Computed values

compound  case  method  remark  reaction energy of the ligand's uptake [eV]
adatom on Rh(111)  reaction Rh(acac)* + Hacac(g) → Rh(acac)2* + 0.5 H2(g) at the added Rh atom (originally bonded to 3 Rh), 1.55 nm² surface cell  rev-vdW-DF2//r²SCAN+rVV10  not checked against measurements; its electronic state is in doubt; r2SCAN+rVV10's magnetism here may be an artefact  -1.85